Within optB88-vdW//rev-vdW-DF2, atomic Ir adsorbed on Ir(111) precovered with 5.8 CO per nm² (1.03 nm² cell) (remark: the same calculation in rev-vdW-DF2 missed its lab check on clean surfaces) is found to have a formation energy, Ir(s) reference of 1.92 eV and a shift in adsorption energy vs. the clean surface (positive if weaker) of 0.18 eV. AlCl2 on the (211) surface of rhodium was studied in r²SCAN+rVV10//rev-vdW-DF2 (remark: the same calculation in rev-vdW-DF2 missed its lab check; some starts fell apart, so it may be short-lived; the slab's lower magnetic state isn't used), where its E_form (ref. Al(s), HCl(g), H2(g)) equals -5.37 eV. Within rev-vdW-DF2, adsorbed SiClCH2CHCH2 on Si-terminated CoSi2(111) (remark: this method missed its lab check) is found to have an energy of formation from CH4(g), SiH4(g), HCl(g) and H2(g) of 0.91 eV. missing O atom near the interface of an Al2O3 film on Al0.25Ga0.75N(0001) (depth 4.7 Å in a-Al2O3 from interface 2 with the N face (000-1) of Al0.25Ga0.75N, site with 3 Al neighbours, EF = EV(Al0.25Ga0.75N), referenced to isolated O2 molecules) was studied in HISS (remark: one site in one model; a lower structure may be missing; not checked against measurements), where its formation energy for a defect charge of +2 equals -0.18 eV. Within RPBE//rev-vdW-DF2, atomic O adsorbed on Ru(0001) precovered with 7.5 O per nm² (1.59 nm² cell) (remark: the same calculation in rev-vdW-DF2 missed its lab check on clean surfaces) is found to have a formation energy w.r.t. H2O(g) + H2(g) of 0.49 eV. a +2 charged peroxide defect (self-trapped holes) in amorphous indium gallium zinc oxide (In:Ga:Zn = 5:1:6) (within a few Å of an O site at the valence band maximum, originally coordinated to three Zn atoms at 1.87, 1.87 and 1.93 Å, Fermi level at the CBM, referenced to the defect-free film) was studied in HSE (remark: a learned potential made the glass; not checked against measurements, and a related check on crystals missed; one site in one model), where its energy of formation for charge state +2 equals 2.85 eV. Within HSE, F occupying the oxygen site in amorphous 1:2:1 In-Ga-Zn oxide (in place of an O atom that was bonded to Ga at 1.82 and 1.90 Å and In at 2.20 Å, Fermi level at the bottom of the conduction band, with 1/2 F2 and 1/2 O2 as references) (remark: a learned potential made the glass; not checked against measurements; one site in one model) is found to have an energy of formation for charge state +1 of -0.70 eV. CH adsorbed on Co/Si-terminated CoSi(100) precovered with 13.7 Si per nm² (1.17 nm² cell) was studied in optB88-vdW//rev-vdW-DF2 (remark: the same calculation in rev-vdW-DF2 missed its lab check on clean surfaces), where its formation energy w.r.t. CH4(g) + H2(g) equals 1.03 eV and its shift in adsorption energy vs. the clean surface (positive if weaker) equals -0.23 eV. Within HISS, N occupying the oxygen site in a-InGaZnO4 cooled from the melt at 3 K/ps (O site originally coordinated by Zn (1.99 Å) and two In (2.03, 2.05 Å), EF at the CBM, referenced to ½N2 and ½O2) (remark: a learned potential made the glass; not checked against measurements, and a related check on crystals missed; one site in one model) is found to have an energy of formation for charge state +1 of 6.42 eV and an energy of formation for charge state -1 of 3.79 eV. Within HISS, an O vacancy near the interface of amorphous HfO2 on amorphous In3GaZn2O8 (2.5 Å into the amorphous In3GaZn2O8 from interface 1, at a site bonded to 3 In + 1 Zn, Fermi level at the VBM of amorphous In3GaZn2O8, against O2 molecules) (remark: one site in one model; a lower structure may be missing; not checked against measurements) is found to have a formation energy for a defect charge of +2 of -1.93 eV. F interstitial in amorphous Ga-Zn-O (Ga:Zn = 2:1) (site of a threefold-coordinated fluoride anion at charge -1, F bound to Zn at 1.98 Å and Ga at 2.21 and 2.24 Å, EF at the bottom of the conduction band, with respect to ½F2) was studied in HSE06 (relaxed in HSE06) (remark: a learned potential made the glass; not checked against measurements; one site in one model; includes a lasting rearrangement of the glass), where its energy of formation for charge state -1 equals -3.48 eV. adsorbed SiH2N(C(CH3)(NCH3))(CH3) on the Ni/Si-terminated (111) surface of NiSi was studied in r²SCAN+rVV10//rev-vdW-DF2 (remark: the same calculation in rev-vdW-DF2 missed its lab check), where its energy of formation from CH4(g), NH3(g), SiH4(g) and H2(g) equals 2.03 eV. Ni(CH3C(O)CC(CH3)O)(acac) adsorbed on Al/Ni-terminated NiAl(110) (acac: acetylacetonate) was studied in rev-vdW-DF2 (remark: this method missed its lab check), where its formation energy w.r.t. Ni(s) + CH4(g) + H2O(g) + H2(g) equals 8.78 eV. BHOC(CH3)(CHC(CH3)(O))/Co(0001) was studied in optB88-vdW//rev-vdW-DF2 (remark: the same calculation in rev-vdW-DF2 missed its lab check), where its energy of formation from BH3(g), H2O(g), CH4(g) and H2(g) equals 2.26 eV. Within rev-vdW-DF2, TiCl on Al-terminated gamma-TiAl(110) (remark: this method missed its lab check) is found to have an E_form (ref. Ti(s), HCl(g), H2(g)) of -1.64 eV. Within HSE, an O vacancy near the interface of Si4O5N2 on Si(001) (4.3 Å into the amorphous Si4O5N2 from interface 1, at a site bonded to 2 Si, Fermi level at the VBM of Si, against O2 molecules) (remark: one site in one model; not checked against measurements) is found to have a formation energy for a defect charge of +2 of 7.78 eV, a formation energy for a defect charge of +1 of 7.67 eV and a formation energy for a defect charge of 0 of 5.45 eV. Within RPBE//rev-vdW-DF2, CH2OH adsorbed on the Mo(110) surface precovered with 7.1 × 10^14 F atoms/cm² (cell cross-section 1.12 nm^2) (remark: the same calculation in rev-vdW-DF2 missed its lab check on clean surfaces; the layer rearranges into a higher form than its reference, and a lower one may exist) is found to have an E_f [CH4(g)/H2O(g)/H2(g) reference] of 1.93 eV and a shift in adsorption energy vs. the clean surface (positive if weaker) of 0.60 eV. surface-bound SiHCl on PtSi (011) in the b < a < c axis setting, Si-terminated was studied in RPBE//rev-vdW-DF2 (remark: the same calculation in rev-vdW-DF2 missed its lab check), where its E_f [SiH4(g)/HCl(g)/H2(g) reference] equals -0.83 eV. Within r²SCAN, oxygen interstitial (O_i) in a-In-Ga-Zn-O with In:Ga:Zn = 3:1:2 (site forming a peroxide in charge state 0, one O bonded to Ga (1.89 Å) and In (2.25 Å), the other to two In (2.29 and 2.31 Å), Fermi level at the CBM, relative to ½O2) (remark: a learned potential made the glass; not checked against measurements, and a related check on crystals missed; one site in one model) is found to have an energy of formation for charge state 0 of 0.59 eV and an energy of formation for charge state -2 of -0.56 eV. Within rev-vdW-DF2, CHCHCHCHCHCHCC on the (111) surface of copper (remark: this method missed its lab check) is found to have a formation energy w.r.t. CH4(g) + H2(g) of 11.15 eV. Within HISS, interstitial H near the interface of amorphous SiO2 on amorphous InGaZnO4 (1.9 Å into the amorphous InGaZnO4 from interface 2, bonded to 1 O at charge +1, bonded to 1 Zn at charge -1, Fermi level at the VBM of amorphous InGaZnO4, against H2 molecules) (remark: one site in one model; not checked against measurements) is found to have a formation energy for a defect charge of +1 of -3.68 eV and a formation energy for a defect charge of -1 of 4.17 eV. Within r²SCAN+rVV10//rev-vdW-DF2, C2H5 adsorbed on the Hf/N-terminated HfN(100) surface (remark: the same calculation in rev-vdW-DF2 missed its lab check; the program warned about an electronic state) is found to have a formation energy w.r.t. CH4(g) + H2(g) of 0.50 eV. Within HSE06 (relaxed in HSE06), the F_O defect in a-Ga-Zn-O (Ga/Zn = 5/1) (at an O site with original Ga–O bond lengths of 1.81, 1.87 and 1.96 Å, EF at the CBM, referenced to ½F2 and ½O2) (remark: a learned potential made the glass; not checked against measurements; one site in one model; includes a lasting rearrangement of the glass) is found to have an energy of formation for charge state -1 of -0.01 eV. Within rev-vdW-DF2, CH adsorbed on Si-terminated tetragonal MoSi2(112) (remark: this method missed its lab check; the surface itself rearranges) is found to have a formation energy w.r.t. CH4(g) + H2(g) of 0.80 eV. interstitial oxygen in amorphous Ga2O3 (site relaxing to a peroxide at q = 0, d(O–Ga) = 1.95, 2.01 Å on the first O and 2.02, 2.13 Å on the second, EF = E_CBM, μ_O = ½E(O2)) was studied in HSE (remark: a learned potential made the glass; not checked against measurements, and a related check on crystals missed; a single hole may be bound too weakly; one site in one model), where its energy of formation for charge state -1 equals 0.32 eV. Within DD-PBE0, N occupying the oxygen site in amorphous 10:1:1 In-Ga-Zn oxide (at an O site with original In–O bond lengths of 2.01, 2.12 and 2.14 Å, EF at the CBM, referenced to ½N2 and ½O2) (remark: a learned potential made the glass; not checked against measurements, and a related check on crystals missed; a single hole may be bound too weakly; one site in one model) is found to have an energy of formation for charge state 0 of 4.73 eV. Within r²SCAN+rVV10//rev-vdW-DF2, TiI adsorbed on Si-terminated C54-TiSi2(111) precovered with 8.8 Si per nm² (1.36 nm² cell) (remark: the same calculation in rev-vdW-DF2 missed its lab check on clean surfaces) is found to have an E_form (ref. Ti(s), HI(g), H2(g)) of -2.75 eV and a shift in adsorption energy vs. the clean surface (positive if weaker) of -0.17 eV. A neutral carbon-site vacancy in HfC (space group Fm-3m) was studied in RPBE on r²SCAN geometries (remark: not checked against measurements), where its formation energy with μC = μC(diamond) equals 1.12 eV. Within DD-PBE0, the Cl_O defect in a-In-Ga-O (In/Ga = 3/1) (in place of an O atom that was bonded to Ga at 1.84 and 1.88 Å and In at 2.18 Å, Fermi level at the bottom of the conduction band, with 1/2 Cl2 and 1/2 O2 as references) (remark: a learned potential made the glass; not checked against measurements; one site in one model; the ion has left its site, so it's more like an interstitial near a neutral vacancy) is found to have an energy of formation for charge state -1 of 3.42 eV. the N_O defect in a-In-Zn-O (In/Zn = 5/1) (in place of an O atom that was bonded to Zn at 1.86 and 1.98 Å and In at 2.04 Å, Fermi level at the bottom of the conduction band, with 1/2 N2 and 1/2 O2 as references) was studied in r²SCAN (remark: a learned potential made the glass; not checked against measurements, and a related check on crystals missed; a single hole may be bound too weakly; one site in one model), where its energy of formation for charge state 0 equals 4.29 eV. Within r²SCAN, V_O near the a-Al2O3/a-InGaZnO4 interface (2-coordinated site (all Al) in a-Al2O3, 2.0 Å away from interface 2, EF at the top of the a-InGaZnO4 valence band, μ set by molecular O2) (remark: one site in one model; not checked against measurements) is found to have a formation energy for a defect charge of +1 of 4.06 eV and a formation energy for a defect charge of 0 of 6.12 eV. AlCpCl adsorbed on Al/Co-terminated CoAl(110) was studied in RPBE//rev-vdW-DF2 (remark: the same calculation in rev-vdW-DF2 missed its lab check), where its formation energy w.r.t. Al(s) + CH4(g) + HCl(g) + H2(g) equals 4.01 eV.